Q: What does r2SCAN give for CdSnSe2 in Pmmn, orthorhombic (lattice parameters set to SnZnSe2 values) (remark: doubtful)?
A: The imaginary part of the refractive index at 589 nm is 1.879.